According to ωB97X-D3(BJ), gaseous SeO2(OH)⁻ (singlet, anion of: hydroxodioxoselenium) has a shortest Se–O bond length (central atom to ligand) of 1.633 Å, a center-to-ligand d_max(Se–O) of 1.852 Å, a smallest O–Se–O valence angle of 97 deg and a widest O–Se–O angle of 110 deg.
At the ωB97X-D3(BJ) level, gaseous Se(OH)(OiPr) (name: hydroxo(isopropoxo)selenium) shows a shortest Se–O bond length (central atom to ligand) of 1.767 Å, a center-to-ligand d_max(Se–O) of 1.785 Å and an angle O-Se-O of 100 deg.